PbHgZn2Te2Se2 in P1
functional: hybrid DFT (HSE06)
calculated VBM–CBM gap: 1.30 eV

SnGe4Se3Te2 in I4mm, +2% biaxial strain in the (110) plane, other dimensions held
functional: DFT (r2SCAN)
calculated VBM–CBM gap: 0.43 eV